Simulation summary

## GaN (space group P63mc), interstitial H at the threading edge (a-type) dislocation, Burgers vector 1/3⟨11-20⟩, line along [0001], glide plane (1-100), core structure: 5/7 ring, one defect per 10.4 Å of line
DFT-r2SCAN results
dNN(H), bulk, q = +1: 1.01 Å
Löwdin atomic charge on H in the bulk (q = +1): 0.24 e